DFT results

According to DD-RSH-CAM, the point defect Pd<sub>Ta</sub> in O8 Ta2 Zn3 (C2/c) (sublattice concentration 1/4) has a calculated highest occupied to lowest unoccupied eigenvalue gap of 3.581 eV, a cell spin magnetic moment of 1 μ_B and a largest atomic spin magnetic moment of 0.830 μ_B.
According to TASK, the neutral point defect As<sub>Ga</sub> (site 3 of 4) in Al1 As1 Ga4 Sb4 (Imm2) (cell size N<sub>atoms</sub> = 50) has a calculated highest occupied to lowest unoccupied eigenvalue gap of 0.260 eV.
According to DD-RSH-CAM, the point defect Sn<sub>Ga</sub> in chalcopyrite CuGaS<sub>2</sub> (I-42d) (sublattice concentration 1/8) has a calculated highest occupied to lowest unoccupied eigenvalue gap of 0.000 eV.
According to r2SCAN+D3(BJ), the point defect F<sub>O</sub> (1-fold site) in Mo1 O5 V1 (P4/n) (doped with 10% fluorine) has a calculated highest occupied to lowest unoccupied eigenvalue gap of 0.270 eV.
According to HSEsol, the neutral point defect Se<sub>i</sub> in S1 Se7 Sn2 Ti2 (P3m1) (cell size N<sub>atoms</sub> = 36) (remark: doubtful: the cells may differ in a second way, such as a distortion that only some of them made, so their differences needn't come from the stated change) has a calculated highest occupied to lowest unoccupied eigenvalue gap of 0.000 eV.
At the hybrid DFT (HSE06) level, Cu2CdSnS4 (Pmn21) shows a calculated highest occupied to lowest unoccupied eigenvalue gap of 1.266 eV.
At the hybrid DFT (HSE06) level, the point defect P<sub>Se</sub> (site 3 of 3) in Sb2 Se3 (P2<sub>1</sub>/m) (sublattice concentration 1/24) shows a calculated highest occupied to lowest unoccupied eigenvalue gap of 0.000 eV.
At the DD-RSH-CAM level, the neutral point defect V<sub>N</sub> (next to 3 Al and 1 Ga) in Al6 Ga1 N8 Y1 (P-42m) (cell size N<sub>atoms</sub> = 32) shows a calculated highest occupied to lowest unoccupied eigenvalue gap of 0.000 eV and a largest atomic spin magnetic moment of 0.045 μ_B.
According to DD-RSH-CAM, elpasolite Rb<sub>2</sub>NaCuF<sub>6</sub> has a calculated highest occupied to lowest unoccupied eigenvalue gap of 8.886 eV and a largest atomic spin magnetic moment of 1.510 μ_B.
According to r2SCAN+D3(BJ), the neutral point defect V<sub>S</sub> in ordered MoS<sub>0.5</sub>Se<sub>1.5</sub> (P3m1) (cell size N<sub>atoms</sub> = 24) has a calculated highest occupied to lowest unoccupied eigenvalue gap of 0.089 eV.
At the mBEEF level, the neutral point defect Sn<sub>Se</sub> in ordered SnSe<sub>0.25</sub>Te<sub>0.75</sub> (P2/c) (cell size N<sub>atoms</sub> = 32) (remark: doubtful: the cells may differ in a second way, such as a distortion that only some of them made, so their differences needn't come from the stated change) shows a calculated highest occupied to lowest unoccupied eigenvalue gap of 0.000 eV.
At the hybrid DFT (HSE06) level, the point defect Be<sub>Al</sub> (next to 2 As and 2 P) in Al3 As2 In1 P2 (P-4m2) (sublattice concentration 1/12) shows a calculated highest occupied to lowest unoccupied eigenvalue gap of 0.000 eV.
At the DFT (LDA) level, Pb6 S3 Se4 Sn1 (P1) shows a calculated highest occupied to lowest unoccupied eigenvalue gap of 0.000 eV.
According to hybrid DFT (HSE06), Si substituting for Bi (site 3 of 3) in Bi3InS6 (Cm) (1 in 9) has a calculated highest occupied to lowest unoccupied eigenvalue gap of 0.000 eV and a largest atomic spin magnetic moment of 0.100 μ_B.
At the r2SCAN+D3(BJ) level, Sb2 Se1 Te2 (P-1) shows a calculated highest occupied to lowest unoccupied eigenvalue gap of 0.000 eV.
According to TASK, the point defect I<sub>Se</sub> (2-fold site) in a sheet of Ga1 Sb1 Se2 Te1 (sublattice concentration 1/8) has a calculated highest occupied to lowest unoccupied eigenvalue gap of 0.000 eV.
According to hybrid DFT (HSE06), the neutral point defect V<sub>F</sub> (6-fold site) in Cs2 F5 Mo1 (P4/mmm) (cell size N<sub>atoms</sub> = 32) has a calculated highest occupied to lowest unoccupied eigenvalue gap of 2.043 eV, a cell spin magnetic moment of 1 μ_B and a largest atomic spin magnetic moment of 2.580 μ_B.
At the hybrid DFT (HSE06) level, the point defect Ta<sub>Y</sub> in fergusonite YVO<sub>4</sub> (sublattice concentration 1/4) shows a calculated highest occupied to lowest unoccupied eigenvalue gap of 2.089 eV, a cell spin magnetic moment of 2 μ_B and a largest atomic spin magnetic moment of 0.937 μ_B.
According to HSE06+D3(BJ), the point defect Sn<sub>Zr</sub> in Te5 Zr1 (Cmcm) (sublattice concentration 1/6) has a calculated highest occupied to lowest unoccupied eigenvalue gap of 0.000 eV.
At the optB86b-vdW level, the point defect Nb<sub>Ag</sub> (site 2 of 2) in Ag3 P1 Se4 (Pmn2<sub>1</sub>) (sublattice concentration 1/12) shows a calculated highest occupied to lowest unoccupied eigenvalue gap of 0.124 eV.
At the GW (G0W0 from r2SCAN) level, the point defect N<sub>O</sub> (site 4 of 5) in ordered Mg<sub>0.2</sub>Zn<sub>0.8</sub>O (R3m) (doped with 6.67% nitrogen) shows a calculated highest occupied to lowest unoccupied eigenvalue gap of 1.185 eV.
At the hybrid DFT (HSE06) level, Au4 Ba9 Bi2 La1 (C2/m) (middle one of the dopant pairs) shows a calculated highest occupied to lowest unoccupied eigenvalue gap of 0.000 eV.
At the r2SCAN+D3(BJ) level, As5 Ga6 In2 Sb3 (P3m1) shows a calculated highest occupied to lowest unoccupied eigenvalue gap of 0.000 eV.
At the SG4 level, Sn substituting for Pb (site 4 of 4) in Pb8S7Se (Cmmm) (6.25% Sn) shows a calculated highest occupied to lowest unoccupied eigenvalue gap of 0.125 eV.
According to DFT (PBEsol), Mo4 S2 Se5 Te1 (P3m1) has a calculated highest occupied to lowest unoccupied eigenvalue gap of 0.114 eV.
At the DD-RSH-CAM level, the point defect Sb<sub>Zn</sub> (next to 1 Se and 3 Te) in Mg1 Se2 Te2 Zn3 (P3m1) (sublattice concentration 1/12) shows a calculated highest occupied to lowest unoccupied eigenvalue gap of 0.000 eV.
At the DD-RSH-CAM level, the point defect Cu<sub>Si</sub> in orthorhombic SiSe<sub>2</sub> (Ibam) (sublattice concentration 1/12) shows a calculated highest occupied to lowest unoccupied eigenvalue gap of 0.954 eV, a cell spin magnetic moment of 1 μ_B and a largest atomic spin magnetic moment of 0.546 μ_B.
At the DFT (PBEsol) level, the neutral point defect Se<sub>Si</sub> in Ba2 Se5 Si1 (Cm) (cell size N<sub>atoms</sub> = 32) (remark: doubtful: the cell, or its vacuum, may be too small for this result) shows a calculated highest occupied to lowest unoccupied eigenvalue gap of 0.000 eV.
According to DFT (PBEsol), the point defect Al<sub>Ga</sub> (5-fold site) in Ga3 K1 (F222) (sublattice concentration 1/18) has a calculated highest occupied to lowest unoccupied eigenvalue gap of 0.188 eV.
At the hybrid DFT (HSE06) level, the neutral point defect Bi<sub>Sr</sub> in Bi1 Lu1 O6 Sr2 (C2/m) (cell size N<sub>atoms</sub> = 30) shows a calculated highest occupied to lowest unoccupied eigenvalue gap of 0.000 eV.
At the ωB97X level, a neutral H interstitial in Sr2TeBr2 (R-3m) (35-atom cell) shows a calculated highest occupied to lowest unoccupied eigenvalue gap of 6.240 eV, a cell spin magnetic moment of 1 μ_B and a largest atomic spin magnetic moment of 0.310 μ_B.
At the HISS level, the point defect Bi<sub>Ti</sub> in Ag1 Cr1 S4 Ti1 (I2<sub>1</sub>2<sub>1</sub>2<sub>1</sub>) (sublattice concentration 1/4) (remark: doubtful) shows a calculated highest occupied to lowest unoccupied eigenvalue gap of 0.139 eV, a cell spin magnetic moment of 11 μ_B and a largest atomic spin magnetic moment of 2.986 μ_B.